r2SCAN with a full core hole run on a-In-Ga-O (cation ratio In:Ga = 2:1), O atom (neighbours Ga at 1.80 Å (which has 4 O), Ga at 1.92 Å (5 O), In at 2.16 Å (6 O)), melt-quench model no. 5, without defects, 1 eV smearing, energy calibration from the experimental ZnO peak position (remark: not checked against measurements; a learned potential made the glass) finished: peak cross-section of the O K-edge absorption (1st of 3 peaks) = 0.97 Mb, peak cross-section of the O K-edge absorption (2nd of 3 peaks) = 0.80 Mb, peak cross-section of the O K-edge absorption (3rd of 3 peaks) = 0.37 Mb
r2SCAN with a full core hole run on amorphous Ga-Zn oxide (Ga:Zn = 1:5), O atom (neighbours Zn at 1.91 Å (which has 4 O), Zn at 1.95 Å (4 O), Zn at 1.99 Å (4 O), Zn at 2.05 Å (4 O)), defect-free, quenched sample 7, 1 eV broadening, energy scale calibrated to ZnO's measured peak (remark: not checked against measurements; a learned potential made the glass) finished: peak cross-section of the O K-edge absorption (1st of 3 peaks) = 1.17 Mb, peak cross-section of the O K-edge absorption (2nd of 3 peaks) = 0.95 Mb, peak cross-section of the O K-edge absorption (3rd of 3 peaks) = 0.43 Mb
LAK with a full core hole on r2SCAN geometries run on amorphous In-Zn oxide (In:Zn = 1:5), mean spectrum of 8 random O atoms, defect-free, quenched sample 5, 1 eV broadening, energy scale calibrated to ZnO's measured peak (remark: not checked against measurements; a learned potential made the glass) finished: peak cross-section of the O K-edge absorption (1st of 2 peaks) = 0.92 Mb, peak cross-section of the O K-edge absorption (2nd of 2 peaks) = 0.88 Mb
r2SCAN with half a core hole run on amorphous In-Ga oxide (In:Ga = 1:2), O atom (of a hydroxyl; neighbours Ga at 1.90 Å (which has 4 O), Ga at 2.15 Å (6 O), In at 2.59 Å (5 O); H at 0.986 Å; 0.99 Å from the defect) at interstitial H (charge +1; as a hydroxyl; nearest metals Ga at 2.3 Å, Ga at 2.7 Å, In at 2.7 Å, Ga at 2.8 Å and Ga at 2.9 Å), 1 eV broadening, energy scale calibrated to ZnO's measured peak (remark: not checked against measurements; a learned potential made the glass; includes a lasting rearrangement of the glass) finished: peak cross-section of the O K-edge absorption (the only peak) = 1.50 Mb